{"compound": "Li3AgLu4S8", "space_group": "P-3m1", "method": "r²SCANh", "strong-absorption onset (α = 10 μm⁻¹) [eV]": 3.491, "589 nm reflectivity [%]": 19.48, "n at 589 nm": 2.580, "k (589 nm)": 0.000, "n at 193 nm": 2.659, "k (193 nm)": 0.987}
{"compound": "Pd2Ni", "space_group": "Pnma", "system": "spins ferromagnetic", "method": "DFT (PBEsol)", "remark": "doubtful", "net magnetic moment μ [μB/atom]": 0.46}
{"compound": "C₈H₂₈F₆N₂O₄V₂", "space_group": "No. 2", "system": "at 2 GPa", "method": "PET-OMat-S+D3(BJ) (machine-learned potential)", "atomic volume [Å³/atom]": 7.9}
{"compound": "Al₆RuRh₅", "space_group": "No. 65", "method": "DFT (PBEsol)", "Debye temperature (elastic) [K]": 546.5}
{"compound": "InPS₂", "space_group": "No. 166", "method": "AM05", "average DOS within approximately ±0.2 eV of the Fermi level [states/eV per atom]": 0.238, "Fermi velocity averaged over the Fermi surface [10⁵ m/s]": 6.639}
{"compound": "Mo₇W₅", "space_group": "No. 10", "method": "DFT-LDA", "remark": "doubtful", "n at 589 nm": 4.123}
{"compound": "BiLuMg₂O₆", "space_group": "No. 146", "method": "r2SCAN meta-GGA", "atomic volume [Å³/atom]": 12.0}
{"compound": "Ir₂SrSi₂", "space_group": "No. 139", "system": "uniaxially strained by -3% along [100]", "method": "HSEsol", "average DOS within approximately ±0.2 eV of the Fermi level [states/eV per atom]": 0.210}
{"compound": "CdCu₂SiSe₂Te₂", "space_group": "No. 42", "system": "under biaxial strain of -2.25% in the (100) plane, other dimensions fixed", "method": "HSE06 hybrid DFT", "mean distance to the closest neighbouring atom [Å]": 2.422, "shortest bond length from Cu to its first coordination sphere [Å]": 2.415, "longest Cu–X distance (X = first-shell neighbor) [Å]": 2.540}
{"compound": "ordered RbTe₀.₇₅Se₀.₂₅", "space_group": "No. 6", "method": "DFT (PBEsol)", "E_form [eV atom⁻¹]": -0.82}
{"compound": "HfZr₂S₄Se₂", "space_group": "No. 8", "method": "r²SCAN+D3(BJ)", "remark": "doubtful", "CBM effective mass [m0]": 0.62}
{"compound": "Pt₅Ni₄Ti", "space_group": "No. 123", "method": "mBEEF", "remark": "doubtful: it includes the strain energy of another functional's geometry", "E_form [eV atom⁻¹]": -0.35}
{"compound": "TiV5Ge2", "space_group": "P-4m2", "system": "at 12 GPa", "method": "r2SCAN meta-GGA", "unit cell dimension a [Å]": 4.727, "unit-cell parameter c [Å]": 4.631, "mass per unit volume [g cm⁻³]": 7.186, "mean distance to the closest neighbouring atom [Å]": 2.376, "average first-shell bond length around the V site [Å]": 2.709}
{"compound": "Ta3Ni2", "space_group": "I4/mmm", "method": "r2SCAN meta-GGA", "calculated energy band gap [eV]": 0.00}
{"compound": "Sb₃S₄", "space_group": "No. 176", "method": "r²SCAN+SOC", "average DOS within approximately ±0.4 eV of the Fermi level [states/eV per atom]": 0.369}
{"compound": "SnMgPbS₃", "space_group": "No. 156", "method": "DFT (PBEsol)", "atomic volume [Å³/atom]": 22.4}
{"compound": "HgZnMg₂SSe₃", "space_group": "No. 6", "method": "HSE06 hybrid DFT", "calculated energy band gap [eV]": 1.85}
{"compound": "GaCrB₂O₆", "space_group": "No. 148", "system": "uniaxially strained by +0.75% along [0001]", "method": "HSE06 hybrid DFT", "max. atomic spin moment ms [μB]": 2.882}
{"compound": "Mo₂VO₈", "space_group": "No. 164", "method": "DFT (PBEsol)", "average DOS within approximately ±0.4 eV of the Fermi level [states/eV per atom]": 0.274, "spin polarization near EF [%]": 70.34, "max. atomic spin moment ms [μB]": 0.796}
{"compound": "GaZn₈Ti₁₀Ge", "space_group": "No. 139", "method": "r2SCAN meta-GGA", "atomic volume [Å³/atom]": 15.2}
{"compound": "Nb3B4", "space_group": "Immm", "system": "+2.4% biaxial strain in the (010) plane, other dimensions held", "method": "rev-vdW-DF2", "average DOS within approximately ±0.2 eV of the Fermi level [states/eV per atom]": 0.308}
{"compound": "GaSc₂F₉", "space_group": "No. 164", "system": "uniaxially strained by -2.4% along [0001]", "method": "DFT (PBEsol)", "atomic volume [Å³/atom]": 15.2}
{"compound": "Al₂Fe₃Si", "space_group": "No. 164", "system": "ε_biax = +2% in the (0001) plane", "method": "DFT (PBEsol)", "lattice strain perpendicular to the (0001) planes [%]": -0.927}
{"compound": "Sn₄MgS₅", "space_group": "No. 87", "method": "MACE-MPA-0 (machine-learned potential)", "E_form [eV atom⁻¹]": -0.57}